[r²SCAN+rVV10] YBi2O4I (space group P4/mmm): ΔH_f = -2.2 eV atom⁻¹
[r2SCAN meta-GGA] Rb2Pd2PbSn (space group Pm): bulk resistivity at room temperature = 88 uOhm cm
[r2SCAN meta-GGA] Al2BP2O8(PO4) (space group I-4) (remark: without LO-TO splitting): highest-frequency Γ mode without LO–TO splitting = 1237 cm⁻¹
[r2SCAN meta-GGA] Tm2S3 (space group P2_1/m): ΔH_f = -2.4 eV atom⁻¹
[r2SCAN meta-GGA] LiBeB (space group P2_1/m): ΔH_f = -0.1 eV atom⁻¹
[time-dependent LDA] Li2ThI6 (space group P-31m): energy of the dominant peak in the electron energy-loss spectrum from time-dependent DFT = 15.6 eV
[HSE06 hybrid DFT] LiYZnPo3 (space group Cmc2_1): calculated bandgap energy = 1.4 eV
[r2SCAN meta-GGA] KZnSb (space group P63/mmc): frequency of the highest optical mode at q = 0 neglecting LO–TO splitting = 208 cm⁻¹, wavenumber of the most intense infrared absorption band = 208 cm⁻¹, strength of the most intense infrared absorption line normalised to the summed strength of all lines = 74 %, integrated molar absorption coefficient of the strongest IR line = 319 km/mol per formula unit, total IR intensity per unit volume = 4.58 km/mol per Å³
[rev-vdW-DF2] BiTeAt (space group P-3m1): total magnetic moment per atom = 0.0 μB per atom
[phonons alone in r²SCAN, at 300 K] Lu2IrH2 (space group I4/mmm): electron mean free path at 300 K = 18.6 nm
[r²SCAN+rVV10] Ba2AcN2Cl (space group Cm): ΔH_f = -1.6 eV atom⁻¹
[r2SCAN meta-GGA] Ca4MgSi2N6 (space group Fddd): ΔH_f = -1.3 eV atom⁻¹
[optB86b-vdW] Li2TiN2 (space group P-3m1): mean atomic volume = 9 A^3/atom
[r²SCAN, of the electrons alone] LiBeAs (space group P4/nmm): real part of the refractive index = 2.843, birefringence = 0.319
[r2SCAN meta-GGA] CsHgScTe3 (space group Cmcm): mean atomic volume = 36 A^3/atom
[HSE06 hybrid DFT] SrMn2Sb2 (space group P-3m1): calculated minimum direct band gap = 1.99 eV